elementary step *N2H4 → 2 *NH2 on Mo(321) in the presence of 9.0 preadsorbed CO species per nm², slab cell with a surface area of 1.11 nm² by r2SCAN+rVV10//rev-vdW-DF2 (remark: the same calculation in rev-vdW-DF2 missed its lab check on clean surfaces' barriers; the layer has a lower arrangement that the search missed; counts from the reactant's rearranged layer; the search may have missed a lower arrangement of the layer; any barrier to entering the layer is left out) -> transition-state energy referenced to the vapor-phase reactant -1.99 eV
dissociation of adsorbed CH3CH2OH into CH2CH2OH* and H* on Ru(0001) bearing 1.3 2,4-dimethylpentadienyl per nm², 1.59 nm² cell, dmpd: 2,4-dimethylpentadienyl by rev-vdW-DF2 (remark: this method missed its lab check on clean surfaces' barriers; any barrier to entering the layer is left out) -> transition-state energy referenced to the vapor-phase reactant -0.05 eV